Compound	Space group	Functional	Result
AlI₈In₅	F4̄3m, cubic	r²SCAN+rVV10	D_calc 4.17 g/cm3; formation energy with respect to competing phases 89 meV atom⁻¹; cohesive energy 2.55 eV per atom
AlCaN₈Zr₆	P3m1, trigonal	DFT-PBEsol	D_calc 6.29 g/cm3; formation energy with respect to competing phases 43 meV atom⁻¹; N(E_F) 0.22 per eV per atom
O₉P₂Sb₂Tl₂	P2₁/c, monoclinic	DFT-PBEsol	D_calc 5.37 g/cm3
TiTa4N6	P6322	DFT-r2SCAN	D_calc 11.95 g/cm3; formation energy with respect to competing phases -25 meV atom⁻¹; cohesive energy 7.40 eV per atom; N(E_F) 0.07 per eV per atom